Calculated properties

formula & system & method & remark & result \\
\hline
reaction Ru(dmbd)(CO)* → Ru(dmbd)* + CO* on Al/Ru-terminated RuAl(110) & dmbd: 2,3-dimethylbutadiene & harmonic transition-state theory on optB88-vdW//rev-vdW-DF2 & the same calculation in rev-vdW-DF2 missed its lab check on barriers & log10 of the forward rate constant in s⁻¹ (200 °C) 10.9; log10 of the forward rate constant in s⁻¹ (300 °C) 11.4; log10 of the forward rate constant in s⁻¹ (400 °C) 11.8; log10 of the backward rate constant in s⁻¹ (300 °C, per site at unit coverages) 8.0 \\
SiH3CH3* → CH3* + SiH3* on I-precovered, Si-terminated NbSi2(10-12) (5.2 I/nm²) & slab area 1.53 × 10⁻¹⁴ cm² per cell & harmonic transition-state theory on rev-vdW-DF2 & this method missed its lab check on clean surfaces' barriers; the surface itself rearranges; an adsorbed state may be short-lived; the layer rearranges into a higher form than its reference, and a lower one may exist; a lower path, on which other bonds change too, may exist & log10 of the forward rate constant in s⁻¹ (200 °C) -9.2; log10 of the forward rate constant in s⁻¹ (300 °C) -5.9; log10 of the forward rate constant in s⁻¹ (400 °C) -3.6 \\